DFT results

InGaZnO4 [P2/m], P on O's site, Ga and Zn ordered in rows, charge +2, spin 1/2, on the O site with 2 Ga and 2 Zn at a mean 2.03 Å, about C1 symmetry, nucleus: Ga with 4 O at 1.85 to 2.18 Å and 1 P at 2.32 Å, 2.32 Å from the atom with the most spin | DD-PBE0 on HSE06 geometries (remark: this charge is never the stable one) | e²qQ/h for ⁶⁹Ga: 24.5 MHz | site spin magnetisation (Voronoi-cell integration): 0.025 electrons
methylated amorphous SiO2 (a model of SiOCH), with 2.8 Si-CH3 and 1.4 OH per nm², reaction O-H* + SiMe2(nOct)(NMe2) → O-SiMe2(nOct)* + HNMe2 (SiMe2(nOct)(NMe2) = (dimethylamino)dimethyl(octyl)silane), 2.90 nm² cell | HSE06-D3(BJ)//r2SCAN+rVV10 (remark: r2SCAN+rVV10 missed its lab check on barriers; one patch of a glass that a learned potential made; the slab may have a lower form) | activation energy Ea referenced to the adsorbed state: 0.70 eV | TS energy relative to separated reactants: -0.50 eV